Simulation summary

formula	symmetry	case	method	photon energy of the first bright exciton (counted from HSE06's gap) [eV]
SrSiF6	Fm-3m	gap: HSE06	the Bethe-Salpeter equation (on r2SCAN's bands, from HSE06's gap)	8.04
TlInSi2Se6	P1	gap: HSE06	the Bethe-Salpeter equation (on r2SCAN's bands, from HSE06's gap)	2.95
K3SbS4	I-43m	gap: HSE06	the Bethe-Salpeter equation (on r2SCAN's bands, from HSE06's gap)	2.81
Mg3As2Cl12	P3	gap: HSE06	the Bethe-Salpeter equation (on r2SCAN's bands, from HSE06's gap)	3.62